## Sr₂InVO₆ (P4/mmm, no. 123), in the Ba₂InVO₆ lattice
HSE03 results
computed band gap: 0.00 eV

## BiScO₃ (bismuth scandate) (Pm3̄m, no. 221), pressure: 5 GPa
DFT-PBEsol results
density: 7.934 g/cm³
mean distance to the nearest neighbour: 2.156 Å
shortest distance from Bi to another atom: 2.816 Å

## VSn₄S₉Se (P3m1, no. 156)
SevenNet-0 (machine-learned potential) results
remark: doubtful: it includes the strain energy of another functional's geometry
formation energy: -0.41 eV per atom

## alpha-potassium hydrogen difluoride (I4/mcm, no. 140), -0.75% [110] uniaxial strain
DFT-PBEsol results
mean transverse strain: 0.170 %

## W₂MoO₉ (Cmmm, no. 65), -1% [010] uniaxial strain
PET-MAD-S 1.6 (machine-learned potential) results
volume: 14.8 Å³ per atom

## La3Ag (P63/mmc)
DFT-PBE results
remark: doubtful: it includes the strain energy of another functional's geometry
formation energy: 0.03 eV per atom

## ordered Cd₀.₅Zn₀.₅S (P3m1, no. 156), in the CdZnSe₂ lattice
PBE+D3 results
shear modulus (Hill average): 21.64 GPa
Young's modulus (Hill average): 52.95 GPa
elastic constant C11: 59.75 GPa
elastic constant C12: 18.83 GPa
elastic constant C13: 13.35 GPa

## MgGeN2 (R3m)
DFT-PBE results
volume: 12.3 Å³ per atom

## KLi₆Sc (R3̄m, no. 166)
PET-OMat-S (machine-learned potential) results
elastic constant C44: 7.04 GPa
Poisson's ratio (Hill average): 0.308
longitudinal speed of sound in a polycrystal: 4.061 km/s
transverse speed of sound in a polycrystal: 2.139 km/s
elastic Debye temperature: 235.4 K

## RuCoCu₄Al₆ (P2/m, no. 10), pressure: 6 GPa
PW91 results
density of states within about 0.4 eV of the Fermi level: 0.431 states/eV per atom

## MnPtCoNi₅ (Pmmm, no. 47)
DFT-PBEsol results
magnetic moment: 0.97 μB per atom

## TaNbWC₃ (P3m1, no. 156)
PET-OMat-S (machine-learned potential) results
shear modulus (Hill average): 163.5 GPa
Young's modulus (Hill average): 420.3 GPa
elastic constant C11: 534.8 GPa
elastic constant C12: 204.2 GPa
elastic constant C13: 245.9 GPa
elastic constant C33: 475.6 GPa

## HgBiO2 (P4mm), at 8 GPa
DFT-r2SCAN results
computed band gap: 0.00 eV

## Sc₅GaN₆ (P3m1, no. 156), in the In₅GaN₆ lattice
DFT-PBEsol results
bulk modulus: 108 GPa

## PbS (lead(II) sulfide), isolated sheet
DFT-PBEsol results
computed band gap: 2.32 eV

## ordered Ge₀.₅Si₀.₅O₂ (I4₁md, no. 109), +1.5% [001] uniaxial strain
PBE0@PBE results
computed band gap: 5.58 eV